Calculated properties

formula	symmetry	functional	result
monoclinic Ba4LaPd3O12	C2/m	r2SCAN meta-GGA	plasma frequency 0.69 eV; square root of the mean-square Fermi velocity 0.86 ×10⁵ m/s; ρλ 96.7 ×10⁻¹⁶ Ω m²; minimum unscreened plasma frequency 0.51 eV; maximum Drude plasma frequency 0.92 eV; electrical resistivity times electron mean free path (ρ·λ) for transport along the best axis 57.8 ×10⁻¹⁶ Ω m²
rhombohedral ZnGa6Al12	R-3	r2SCAN meta-GGA	CIE L* 95; CIELAB a* (+ red, − green) 0.00; b* 0.00; CIE 1976 a,b chroma 0.00